formula	symmetry	case	theory	surface energy [J/m²]
Ge3LuSc2	Cmcm	(113) face	r2SCAN	1.07
Mg2CuZn3	P63/mmc	(20-21) surface	r2SCAN	1.19
As3B4P	Pmn21	(010) face	r2SCAN+rVV10	1.49
BiZr2	I4/mmm	(001) face	r2SCAN+rVV10	1.20